First-principles data

Ge₂N₂O (space group Cmc2₁), (0 1 0) surface, d_slab = 5.8 Å by PBE → calculated band gap 1.42 eV
TiNbRu₄Al₂ (space group R-3m), (11-20) surface, d_slab = 10.7 Å by r2SCAN → calculated band gap 0.00 eV
SrCaPBr (space group P4/mmm), (1 1 0) surface, d_slab = 9.2 Å by PBE → calculated band gap 0.75 eV
Ni₂MnGa (space group I4/mmm) by PBE → calculated band gap 0.00 eV [experiment: Ni2MnGa (phase not stated): band gap = 0 eV (metallic, no gap)]
Rb₂KScH₆ (space group Fm-3m) by PBEsol → calculated band gap 2.79 eV
lead sulfite (space group P2₁/m) by GW (G₀W₀@PBEsol) → calculated band gap 4.61 eV
1T-Li₂MnO₂, (0001) surface, d_slab = 15.7 Å by PBEsol (remark: doubtful) → calculated band gap 0.37 eV
BaSr₃Ca₂Mo₂O₁₂ (space group P-4m2) by HSE06@PBE → calculated band gap 3.90 eV
CsRb₃Ba₄I₁₂ (space group Pm) by LDA → calculated band gap 3.47 eV
Cu₂NI (space group I-4m2) by LDA → calculated band gap 0.00 eV
In3GaSe3S (space group Cm), sheet, 2 layers by HSEsol → calculated band gap 1.85 eV
Bi2O2Se (space group I4/mmm), (101) surface, 11.1 Å film by HSE06+D3(BJ) → calculated band gap 2.09 eV